DFT results

Within PET-OMat-S (machine-learned potential), Zn₂Os₂LaC (space group P4/mmm, #123) (remark: without LO-TO splitting) is found to have a highest Γ-point phonon frequency of 517 cm-1.
Pd₂MgCaSi₂ (space group P3̄m1, #164) was studied in PET-OMAD-S (machine-learned potential) (remark: without LO-TO splitting), where its highest Γ-point phonon frequency equals 323 cm-1.
ordered SnSe₁.₂₅S₀.₇₅ (space group Pm, #6) was studied in rVV10 (remark: without LO-TO splitting), where its highest Γ-point phonon frequency equals 286 cm-1.
Within PET-OMat-S (machine-learned potential), Al₃Fe₄Ge (space group P4/mmm, #123) (remark: without LO-TO splitting) is found to have a highest Γ-point phonon frequency of 337 cm-1.
FeCoIn (space group I4mm) was studied in r2SCAN (remark: without LO-TO splitting), where its highest Γ-point phonon frequency equals 267 cm-1.
Within PET-OMAD-S (machine-learned potential), Sn₂BAs (space group Cmcm, #63) (remark: without LO-TO splitting) is found to have a highest Γ-point phonon frequency of 1189 cm-1.
Within PBEsol, AgCoCaSi₂ (space group I4̄m2, #119) (remark: without LO-TO splitting) is found to have a highest Γ-point phonon frequency of 385 cm-1.
Ni₂IrSi₄ (space group R3̄m, #166) was studied in HSE06 (remark: without LO-TO splitting), where its highest Γ-point phonon frequency equals 393 cm-1.
Pb₃ZnSe₂Te₂ (space group Cmmm, #65) was studied in MACE-MPA-0 (machine-learned potential) (remark: without LO-TO splitting), where its highest Γ-point phonon frequency equals 138 cm-1.
Within MACE-MPA-0 (machine-learned potential), YbH4P2 (space group I41/amd) (remark: without LO-TO splitting) is found to have a highest Γ-point phonon frequency of 2252 cm-1.
Ni₃N₂ (space group R3̄c, #167) was studied in HSE06 (remark: doubtful: it relaxed to a cell whose proportions differ from the given one's by over 8%; without LO-TO splitting), where its highest Γ-point phonon frequency equals 606 cm-1.
Within MACE-MPA-0 (machine-learned potential), Ga₂Rb₂As₂O (space group C2/m, #12) (remark: without LO-TO splitting) is found to have a highest Γ-point phonon frequency of 582 cm-1.
Within r2SCAN, Ti2Fe2Rh2InAl (space group P-4m2) (remark: without LO-TO splitting) is found to have a highest Γ-point phonon frequency of 370 cm-1.
Mg5AgIn (space group P4/mmm) was studied in MACE-MPA-0 (machine-learned potential) (remark: without LO-TO splitting), where its highest Γ-point phonon frequency equals 233 cm-1.
Within PET-OMat-S (machine-learned potential), Cr₃ZrHf₂N₆ (space group P6̄2m, #189) (remark: without LO-TO splitting) is found to have a highest Γ-point phonon frequency of 622 cm-1.
ZnAs₂Te (space group R3m, #160) was studied in rev-vdW-DF2 (remark: without LO-TO splitting), where its highest Γ-point phonon frequency equals 248 cm-1.
Within HSE06, In₂Rh₄HfSi (space group P4/mmm, #123) (remark: without LO-TO splitting) is found to have a highest Γ-point phonon frequency of 246 cm-1.
Within PBEsol, Ru₄WTi₅ (space group P4/mmm, #123) (remark: without LO-TO splitting) is found to have a highest Γ-point phonon frequency of 366 cm-1.
Within PBEsol, Zn₃PbS₂Se₂ (space group Cmm2, #35) (remark: without LO-TO splitting) is found to have a highest Γ-point phonon frequency of 325 cm-1.
Within GFN1-xTB (tight binding), MoTi4N5 (space group I4/mmm) (remark: without LO-TO splitting) is found to have a highest Γ-point phonon frequency of 399 cm-1.
Within SevenNet-l3i5 (machine-learned potential), ScSeTe (space group P1̄, #2) (remark: without LO-TO splitting) is found to have a highest Γ-point phonon frequency of 233 cm-1.
Within PET-OMat-S (machine-learned potential), Co₅Hf₄Y (space group P4/mmm, #123) (remark: without LO-TO splitting) is found to have a highest Γ-point phonon frequency of 190 cm-1.
Ag₃Mg₂Ba (space group P4/mmm, #123) was studied in HSE06 (remark: without LO-TO splitting), where its highest Γ-point phonon frequency equals 205 cm-1.
Li4MnVAs3O12 (space group P1) was studied in PBEsol (remark: without LO-TO splitting), where its highest Γ-point phonon frequency equals 868 cm-1.